Calculated properties

Ge2Si2C [Imm2, orthorhombic], -1.2% biaxial strain in the (100) plane by DFT (PBEsol) => mean atomic volume 17 Å³ per atom
Ru4Ni3 [I4/mmm, tetragonal] by DFT (PBEsol) => mean atomic volume 12 Å³ per atom